compound & case & functional & shortest nonbonded H···Co distance between adsorbate H and surface Co [angstrom] & largest Δd(C-H) on adsorption [angstrom] \\
\hline
CH$_{4}$ adsorbed on the clean Co(0001) surface & coverage 1.19 per nm², intact & r²SCAN+rVV10 & 2.88 & 0.004 \\